DFT results

Within DFT-PBEsol, MgO [Fm-3m] (in shear on (110) along [1-10], other stresses relaxed) (remark: past the first instability in r2SCAN) is found to have a τ_true at shear strain γ = 17.5% of 13.5 GPa, a τ_true at shear strain γ = 21% of 14.5 GPa, a τ_true at shear strain γ = 24.5% of 14.9 GPa, a τ_true at shear strain γ = 28% of 15.0 GPa and a τ_true at shear strain γ = 31.5% of 14.6 GPa. Within DFT-r2SCAN, O2 Si1 [P3₁21, #152] (α-quartz structure, (101̄1)[1̄21̄0] shear, all other stress components relaxed) (remark: the indices depend on the axes' setting, which may be turned 180° about c from the usual one) is found to have a τ_true at shear strain γ = 36.4% of 19.4 GPa, a τ_true at shear strain γ = 38.5% of 19.3 GPa and a τ_true at shear strain γ = 42% of 18.5 GPa. Ni1 Si1 [Pnma, #62] (MnP-type, b < a < c, (101)[010] shear, all other stress components relaxed) was studied in DFT-PBEsol (remark: not well converged with the k-mesh, so an early peak may not be real; past the peak, where the crystal may have given way), where its τ_true at shear strain γ = 11.8% equals 11.8 GPa. O1 Zn1 [P6₃mc, #186] (wurtzite phase, under pure shear stress on the (112̄2) plane in the [1̄1̄23] direction) was studied in RPBE, where its τ_true at shear strain γ = 1.4% equals 0.65 GPa, its τ_true at shear strain γ = 3.5% equals 1.63 GPa, its τ_true at shear strain γ = 7% equals 3.17 GPa, its τ_true at shear strain γ = 10.5% equals 4.59 GPa, its τ_true at shear strain γ = 14% equals 5.83 GPa and its τ_true at shear strain γ = 17.5% equals 6.83 GPa. Within DFT-r2SCAN, In1 P1 [F4̄3m, #216] (shear plane (111), shear direction [11̄0], remaining stresses zero) is found to have a τ_true at shear strain γ = 1.4% of 0.37 GPa, a τ_true at shear strain γ = 3.5% of 0.93 GPa, a τ_true at shear strain γ = 7% of 1.83 GPa, a τ_true at shear strain γ = 10.5% of 2.66 GPa, a τ_true at shear strain γ = 14% of 3.39 GPa and a τ_true at shear strain γ = 17.5% of 4.01 GPa. Within DFT-r2SCAN, a periodically ordered alloy containing 1 Al_Si per 16 Si lattice sites in Si [Fd3̄m, #227] (cell formula Si₁₅Al, SG F4̄3m, charge 0, shear plane (111), shear direction [112̄], other σ_ij = 0) is found to have a τ_true at shear strain γ = 1.4% of 0.54 GPa, a τ_true at shear strain γ = 3.5% of 1.35 GPa, a τ_true at shear strain γ = 7% of 2.79 GPa, a τ_true at shear strain γ = 10.5% of 4.19 GPa, a τ_true at shear strain γ = 14% of 5.48 GPa and a τ_true at shear strain γ = 17.5% of 6.51 GPa. Within RPBE, Ga1 N1 [P6₃mc, #186] (wurtzite phase, under pure shear stress on the (101̄1) plane in the [1̄21̄0] direction) is found to have a τ_true at shear strain γ = 1.4% of 1.38 GPa, a τ_true at shear strain γ = 3.5% of 3.44 GPa, a τ_true at shear strain γ = 7% of 6.76 GPa, a τ_true at shear strain γ = 10.5% of 9.90 GPa, a τ_true at shear strain γ = 14% of 12.8 GPa and a τ_true at shear strain γ = 17.5% of 15.3 GPa. C [Fd-3m] (in shear on (001) along [100], other stresses relaxed) was studied in DFT-PBEsol, where its τ_true at shear strain γ = 21% equals 106.4 GPa, its τ_true at shear strain γ = 24.5% equals 118.5 GPa and its τ_true at shear strain γ = 28% equals 127.6 GPa.